MACE-MPA-0 (machine-learned potential) predicts that substitutional S on the As site (next to 2 Ga and 2 In) in InGa₃PAs₃ (#6) (1 in every 12 substituted) has a substitution energy of -0.45 eV.
GGA-PBE predicts that substitutional Bi on the Ge site in ZrTiGe₂O₈ (#71) (1 in every 6 substituted) has a substitution energy of 2.55 eV.
MACE-MPA-0 (machine-learned potential) gives substitutional Sb on the Si site (next to 6 Co, 1 Ir and 6 Si) in Co₃IrSi₄ (#146) (1 in every 16 substituted) a substitution energy of 2.33 eV.
GGA-PBEsol predicts that substitutional Ga on the Sn site in SnSi₃ (#160) (1 in every 7 substituted) has a substitution energy of -0.05 eV.
GGA-PBE predicts that substitutional O on the C site in TaMoC₂ (#187) (1 in every 24 substituted) has a substitution energy of -3.47 eV.
GGA-PBE predicts that substitutional Rb on the Ba site in Ba₂NaOsO₆ (#225) (1 in every 8 substituted) (remark: doubtful) has a substitution energy of 2.79 eV.
PET-OMat-S (machine-learned potential) gives substitutional C on the P site in pyrite-type SiP₂ (1 in every 16 substituted) a substitution energy of 1.88 eV.
r²SCAN gives substitutional Al on the Ge site (next to 4 Ge) in Ge₃Si (#160) (1 in every 48 substituted) a substitution energy of 0.26 eV.